{"formula": "amorphous GaZnO_x (Ga/Zn = 5/1)", "case": "Zn atom (bonded to 5 O; to 4 O without the defect; 2.51 Å from the defect) at interstitial H (charge -1; as a hydroxyl; nearest metals Ga at 2.4 Å, Zn at 2.5 Å, Zn at 2.5 Å, Ga at 2.6 Å and Ga at 2.7 Å)", "xc": "LAK on r²SCAN geometries", "remark": "such values missed their lab check; a learned potential made the glass; metals trap two of the electrons; includes a lasting rearrangement of the glass", "⁶⁷Zn quadrupole coupling C_Q (eQV_zz/h) [MHz]": -26.9}
{"formula": "B-Nb₂O₅", "case": "As on the Nb site (AsNb), in the growth that favours it most, with chemical potentials relative to the elements of -2.35 eV for As and -7.36 eV for Nb", "xc": "r²SCAN with HSE06 band edges", "remark": "not checked against measurements", "formation energy E_f of the defect with charge +2 for a Fermi level at the top of the valence band [eV]": -0.14}